First-principles data

Compound, Space group, Case, Theory, Remark, "Ordinary RH at 295 K (H ∥ a, low-field limit, negative if electron-like) [×10⁻¹⁰ m³/C]", Normal Hall coefficient at 295 K in a weak magnetic field parallel to c (negative for n-type conduction) [×10⁻¹⁰ m³/C], Directional mean of the ordinary Hall coefficient for ωcτ ≪ 1 at 295 K (RH < 0 for electrons) [×10⁻¹⁰ m³/C]
WC-type niobium(III) nitride, #187, r2SCAN structure, HSE06 + Boltzmann transport with a constant relaxation time, "the same calculation in r2SCAN missed its lab check on Hall coefficients for a constant mean free path; its Fermi surface is small, so slight doping could change this greatly", 407, 321, 378